Calculated properties

Formula & Space group & Functional & Remark & Mean electron mass [m_e] & expt. \\
\hline
niobia & C2/m & GLLB-SC & doubtful: a label or description may not fit the structure that was computed & 0.94 & Nb2O5 (α): electron mass = 4 m_e (oxygen-deficient, n-type, Seebeck effect) \\
Cs2AuBr7 & I4/mmm & BLYP & - & 0.44 & - \\